Computed values

r2SCAN+rVV10 gives F-modified monoclinic ZrO2(001) carrying 7.5 bridging F per nm², after each of 1.9 O per nm² was replaced by 2 F (A = 1.07 nm² per surface cell) (remark: a rebuilt layer, which a real surface needn't reach) a highest occupied level of the slab's upper half (relative to vacuum) of -8.91 eV and a lowest unoccupied level of the slab's upper half (relative to vacuum) of -4.38 eV.
r2SCAN+rVV10 predicts that initially clean, unterminated 4H-SiC(11-20) after adsorbing 22.4 nm⁻² of O (A = 1.07 nm² per surface cell) (remark: a lower structure may exist; a rebuilt layer, which a real surface needn't reach; this method missed its lab check on level shifts) has a highest occupied level of the slab's upper half (relative to vacuum) of -7.28 eV and a lowest unoccupied level of the slab's upper half (relative to vacuum) of -4.45 eV.
HSE06//r2SCAN+rVV10 gives HBr/GaAs(110) (0.7 molecules nm⁻² adsorbed on the clean surface) (A = 1.35 nm² per surface cell) (remark: r2SCAN+rVV10 missed its lab check on level shifts) a highest occupied level of the slab's upper half (relative to vacuum) of -5.59 eV and a lowest unoccupied level of the slab's upper half (relative to vacuum) of -4.11 eV.
HSE06//r2SCAN+rVV10 predicts that I-covered Ge(100) at 4.7 I atoms/nm², starting from the clean p(2×2) buckled-dimer surface (A = 1.28 nm² per surface cell) (remark: r2SCAN+rVV10 missed its lab check on level shifts) has a highest occupied level of the slab's upper half (relative to vacuum) of -5.82 eV and a lowest unoccupied level of the slab's upper half (relative to vacuum) of -4.63 eV.
HSE06//r2SCAN+rVV10 predicts that a restructured fluorinated hexagonal-La2O3(0001) slab with F, after HF adsorption at 0.8 per nm² (A = 1.20 nm² per surface cell) (remark: a rebuilt layer, which a real surface needn't reach) has a highest occupied level of the slab's upper half (relative to vacuum) of -6.74 eV and a lowest unoccupied level of the slab's upper half (relative to vacuum) of -0.85 eV.
HSE06//r2SCAN+rVV10 gives α-quartz SiO2(10-10) with 7.6 vicinal silanols per nm², after replacing 0.8 OH per nm² by Cl (A = 1.31 nm² per surface cell) a highest occupied level of the slab's upper half (relative to vacuum) of -9.19 eV and a lowest unoccupied level of the slab's upper half (relative to vacuum) of -1.44 eV.
HSE06//r2SCAN+rVV10 predicts that a rearranged form of amorphous Ta2O5 with OH, after replacing 0.8 OH per nm² by Br (1.27 nm² cell) (remark: one patch of a glass that a learned potential made; the starting surface has a lower form) has a highest occupied level of the slab's upper half (relative to vacuum) of -7.31 eV and a lowest unoccupied level of the slab's upper half (relative to vacuum) of -2.97 eV.
HSE06//r2SCAN+rVV10 predicts that the InP(110) surface carrying 5.4 adsorbed bromine atoms per nm², with no adsorbates beforehand (A = 1.47 nm² per surface cell) (remark: a rebuilt layer, which a real surface needn't reach; r2SCAN+rVV10 missed its lab check on level shifts) has a highest occupied level of the slab's upper half (relative to vacuum) of -7.00 eV and a lowest unoccupied level of the slab's upper half (relative to vacuum) of -5.14 eV.
HSE06//r2SCAN+rVV10 gives AlN(0001) (0.75 ML NH2 and 0.25 ML NH3 filling the Al top sites) + 4.0 HCl adsorbed per nm² (A = 1.00 nm² per surface cell) (remark: the polar slab has an unscreened field) a highest occupied level of the slab's upper half (relative to vacuum) of -6.19 eV.
HSE06//r2SCAN+rVV10 gives initially bare wurtzite-structure ZnO(10-10) in which each of 1.5 O per nm² has been replaced by 2 Cl (A = 1.34 nm² per surface cell) a highest occupied level of the slab's upper half (relative to vacuum) of -7.49 eV and a lowest unoccupied level of the slab's upper half (relative to vacuum) of -4.73 eV.
r2SCAN+rVV10 predicts that the clean rutile SnO2(110) surface after O → 2 F exchange at 0.8 O sites per nm² (A = 1.29 nm² per surface cell) (remark: sensitive to the slab's thickness) has a highest occupied level of the slab's upper half (relative to vacuum) of -8.10 eV and a lowest unoccupied level of the slab's upper half (relative to vacuum) of -6.67 eV.
r2SCAN+rVV10 gives Br-adsorbed Si(111) (θ = 7.8 Br/nm², clean starting surface: 2×2 with adatoms and rest atoms) (A = 1.53 nm² per surface cell) (remark: a rebuilt layer, which a real surface needn't reach; this method missed its lab check on level shifts) a highest occupied level of the slab's upper half (relative to vacuum) of -5.70 eV and a lowest unoccupied level of the slab's upper half (relative to vacuum) of -4.49 eV.
HSE06//r2SCAN+rVV10 predicts that hydroxylated α-Al2O3(1-102), with 4.1 terminal OH and 4.1 bridging OH per nm², after adsorbing 6.6 HF per nm² (A = 1.22 nm² per surface cell) (remark: a rebuilt layer, which a real surface needn't reach; the starting surface has a lower form) has a highest occupied level of the slab's upper half (relative to vacuum) of -7.58 eV and a lowest unoccupied level of the slab's upper half (relative to vacuum) of -0.91 eV.
HSE06//r2SCAN+rVV10 gives amorphous Si2N2O (1.7 NH2, 3.4 OH, 3.4 NH per nm²) with 6.8 HF per nm² adsorbed (A = 1.18 nm² per surface cell) (remark: a rebuilt layer, which a real surface needn't reach; one patch of a glass that a learned potential made; the starting surface has a lower form) a highest occupied level of the slab's upper half (relative to vacuum) of -6.72 eV and a lowest unoccupied level of the slab's upper half (relative to vacuum) of -1.03 eV.
r2SCAN+rVV10 gives GaN(10-10) whose top Ga and N atoms carry one OH and one H respectively, after Br has displaced 4.1 OH per nm² (A = 0.99 nm² per surface cell) a highest occupied level of the slab's upper half (relative to vacuum) of -6.58 eV and a lowest unoccupied level of the slab's upper half (relative to vacuum) of -4.36 eV.
HSE06//r2SCAN+rVV10 predicts that initially bare tetragonal SrTiO3(001), TiO2-ended, after adsorbing 5.0 HF per nm² (1.21 nm² cell) (remark: a rebuilt layer, which a real surface needn't reach) has a highest occupied level of the slab's upper half (relative to vacuum) of -7.49 eV and a lowest unoccupied level of the slab's upper half (relative to vacuum) of -3.92 eV.
HSE06//r2SCAN+rVV10 gives MgO(111) (hydroxylated, initial bridging OH: 13.1 nm⁻², OH replaced by F: 9.8 nm⁻²) (A = 0.92 nm² per surface cell) a highest occupied level of the slab's upper half (relative to vacuum) of -7.62 eV.